We ran DFT-r2SCAN on monoclinic Pt₂GeSi₂ (P2₁/m, monoclinic) and found that its unscreened Drude ħω_p is 4.85 eV, its smallest principal Drude plasma energy ħω_p is 3.19 eV, its lowest-energy plasmon is 19.06 eV, its Q_LSP (−ε′/ε″) at 633 nm is 0.08, its percentage of solar radiation absorbed by an opaque slab is 41 % and its light transmittance τ_v of a 10 nm layer is 25 %.
When tetragonal Y₂Ru₅InB₂ (P4/mbm, tetragonal) is calculated with DFT-r2SCAN, the unscreened Drude ħω_p is 3.55 eV, the smallest principal Drude plasma energy ħω_p is 2.56 eV, the lowest-energy plasmon is 13.20 eV, the Q_LSP (−ε′/ε″) at 633 nm is 0.17, the percentage of solar radiation absorbed by an opaque slab is 44 % and the light transmittance τ_v of a 10 nm layer is 37 %.
When orthorhombic CaY₂Cu₂AgIn₃ (Amm2, orthorhombic) is calculated with DFT-r2SCAN, the unscreened Drude ħω_p is 3.87 eV, the smallest principal Drude plasma energy ħω_p is 2.94 eV, the lowest-energy plasmon is 12.01 eV, the Q_LSP (−ε′/ε″) at 633 nm is 0.00, the percentage of solar radiation absorbed by an opaque slab is 41 % and the light transmittance τ_v of a 10 nm layer is 26 %.
We ran DFT-r2SCAN on tetragonal Y₂NiAl₈ (P4/mmm, tetragonal) and found that its unscreened Drude ħω_p is 4.94 eV, its smallest principal Drude plasma energy ħω_p is 3.05 eV, its lowest-energy plasmon is 15.49 eV, its percentage of solar radiation absorbed by an opaque slab is 42 %, its light transmittance τ_v of a 10 nm layer is 16 % and its width of the hyperbolic frequency range is 0.00 eV.
We ran DFT-r2SCAN on orthorhombic Ba₂Pd₃ (Cmce, orthorhombic) and found that its unscreened Drude ħω_p is 2.16 eV, its smallest principal Drude plasma energy ħω_p is 1.70 eV, its lowest-energy plasmon is 8.15 eV, its percentage of solar radiation absorbed by an opaque slab is 55 %, its light transmittance τ_v of a 10 nm layer is 31 % and its width of the hyperbolic frequency range is 0.00 eV.
When tetragonal Fe₃Co₂ (P4/mmm, tetragonal) is calculated with DFT-r2SCAN, the unscreened Drude ħω_p is 6.41 eV, the smallest principal Drude plasma energy ħω_p is 6.32 eV, the lowest-energy plasmon is 8.88 eV, the Q_LSP (−ε′/ε″) at 633 nm is 0.02, the percentage of solar radiation absorbed by an opaque slab is 38 % and the light transmittance τ_v of a 10 nm layer is 24 %.
When orthorhombic Y₂RhPd (Pmc2₁, orthorhombic) is calculated with DFT-r2SCAN, the unscreened Drude ħω_p is 3.41 eV, the smallest principal Drude plasma energy ħω_p is 3.14 eV, the lowest-energy plasmon is 10.61 eV, the Q_LSP (−ε′/ε″) at 633 nm is 0.04, the percentage of solar radiation absorbed by an opaque slab is 44 % and the light transmittance τ_v of a 10 nm layer is 27 %.
We ran r2SCAN+rVV10 on AgBr2 (C2/m) and found that its unscreened Drude ħω_p is 3.31 eV, its smallest principal Drude plasma energy ħω_p is 0.40 eV, its lowest-energy plasmon is 3.02 eV, its interband threshold energy E_ib is 0.87 eV, its spectral width of the transmission window above the plasmon is 0.63 eV and its Q_LSP (−ε′/ε″) at 633 nm is 0.56.